First-principles data

compound & symmetry & system & theory & remark & result \\
\hline
clean Si(111)-2×2 with adatoms & - & reaction H2S(g) → SH* + H* (dissociative adsorption; SH goes to the Si adatom and H to the Si rest atom) at an adatom and the nearest rest atom (bare Si and bare Si), 1.54 nm² cell & r2SCAN+rVV10 & - & d(S–Si) at the TS (bond formed) 2.62 Å; d(H–Si) at the TS (bond formed) 2.26 Å; TS bond length of the S–H bond that is cleaved 1.45 Å; lower bound on ν_imag at the transition state 64 cm-1 \\
aqueous-phase scission of the scandium–nitrogen bond in ScF2(H2O)-NHSc(OH)2(H2O) (a molecular model for ScN) by H3PO4 & - & 3 additional explicit water molecules, 1 M etchant, pathway in which the metal first binds the incoming group & ωB97M-V/C-PCM//B3LYP-D4 & this method missed its lab check; the metal has fewer neighbors than in many solids, so may react far more easily than its film; the metal may hold too few waters; ωB97M-V's barriers on metals are below measured ones; forms with a further bridge, which can be much lower, were left out & overall free-energy barrier ΔG‡ (25 °C, largest climb from the reactants or any earlier minimum, even an off-pathway one) 66.4 kJ/mol; log10 k (Eyring, per bond, k in s⁻¹, 25 °C, 1 M etchant) 1.2 \\
cluster of 5 rhodium atoms on the bare La2O3(0001) surface, hexagonal polymorph & - & without surface reaction & rev-vdW-DF2 & the same calculation in r2SCAN+rVV10 missed its lab check & E(heaped or upright) − E(flat-lying) -0.85 eV \\
α-Al2O3 & - & oxygen-germanium pair (O_{i}–Ge_{Al}), charge 0, spin 1/2, about C1 symmetry, nucleus: Ge with 6 O at 1.83 to 2.03 Å, part of the defect, 2.77 Å from the atom with the most spin & DD-PBE0 on HSE06 geometries & this charge is never the stable one & nuclear quadrupole coupling constant C_Q of ⁷³Ge 32.7 MHz; integrated spin magnetization in the atom's Voronoi volume -0.006 electrons \\
In2SeTe2 monolayer, α-In2Se3 structure, selenium-indium-tellurium-indium-tellurium from the bottom & - & polar start, lower cation fourfold and upper cation sixfold coordinated, relaxed & GGA-PBEsol & not checked against measurements; another form is lower than the polar one & a-axis lattice constant 4.198 Å \\
amorphous phase of ZrSiO4 & - & one Ne atom & transition-state theory on PBE0-D3(BJ) on r2SCAN+rVV10 geometries & not checked against measurements; a learned potential made the glass; uncertain by an order of magnitude or more; a real film may be far more permeable & lg P at 25 °C (permeability P in mol/(m·s·Pa), dilute permeant, median over 5 cells) -35.2; lg P at 200 °C (permeability P in mol/(m·s·Pa), dilute permeant, median over 5 cells) -27.3; lg P at 400 °C (permeability P in mol/(m·s·Pa), dilute permeant, median over 5 cells) -23.2; lg P at 900 °C (permeability P in mol/(m·s·Pa), dilute permeant, median over 5 cells) -19.1 \\
reaction C2H4* → 2 CH2* on Al-terminated D023-ZrAl3(110) & - & - & RPBE//rev-vdW-DF2 & - & reaction barrier measured from the adsorbed reactant 1.83 eV; transition-state level on the energy profile, with the gas-phase reactant as zero 1.28 eV \\
NiSi & Pnma & Al_Si–N_Ni pair with N off-center, MnP structure, 96-atom host supercell & RPBE on rescaled r2SCAN geometries & not checked against measurements; may include binding to the vacancy beside N; the interaction reaches far, so further shells and periodic images may matter; only an order of magnitude, with no vibrational entropy & log₁₀ K_eq for the pairing reaction X + Y ⇌ XY at 100 °C (dilute limit, concentrations normalized per host atom) 5.5; log₁₀ K_eq for the pairing reaction X + Y ⇌ XY at 400 °C (dilute limit, concentrations normalized per host atom) 3.3 \\
beta-Ga2O3 & - & oxygen-tin pair (O_{i}–Sn_{Ga}), charge 0, spin 1/2, on the Ga site with 6 O at a mean 2.00 Å, about C1 symmetry, nucleus: Ga with 6 O at 1.93 to 2.10 Å, 2.77 Å from the atom with the most spin & HSE & this charge is never the stable one; the isotropic part lacks core polarization & isotropic hyperfine parameter a(⁶⁹Ga) -16.7 MHz; dipolar hyperfine coupling T(⁶⁹Ga) (A∥ = A_iso + 2T) -0.37 MHz \\
aqueous-phase scission of the tungsten–oxygen bond in WO2(OH)-OWO2OH (a molecular model for WO3) by HF & - & 1 further explicit water, [etchant] = 1 M, path with the metal binding the incoming group first & ωB97M-V/SMD//B3LYP-D4 & this method missed its lab check; includes the metal's uptake of water; the metal may hold too few waters; forms with a further bridge, which can be much lower, were left out & electronic complexation energy (reactant complex minus separated reactants) -34.9 kJ/mol; ΔE_elec of TS1 (W–F formation, H transfer) vs. separated reactants -27.6 kJ/mol; electronic energy of the pre-cleavage intermediate bearing a new non-water ligand on the metal, referenced to the free reactants -100.6 kJ/mol; electronic energy of the exit-channel complex relative to the separated-reactant asymptote -58.0 kJ/mol \\
quartz (SiO2) & P3221 & lithium-magnesium pair (Li_{i}–Mg_{Si}), net magnetization 1 μB (q = 0), 0 μB (q = -1) & HSE & - & ΔQ (0/-1) 2.13 amu^½ Å; maximum ionic displacement between the 0 and -1 charge states 0.19 Å \\
gas-phase abstraction TiCpCl3 + GeH3 → TiCpCl2 + GeH3Cl & - & - & ωB97M-V//ωB97X-D3(BJ) & this method missed its lab check on transition metals' reaction enthalpies & ΔH_r(T = 298 K) -82.6 kJ/mol; Δ_rG(100 °C, 1 bar) -84.2 kJ/mol; Δ_rG(200 °C, 1 bar) -84.3 kJ/mol; Δ_rG(300 °C, 1 bar) -84.3 kJ/mol; Δ_rG(400 °C, 1 bar) -84.3 kJ/mol \\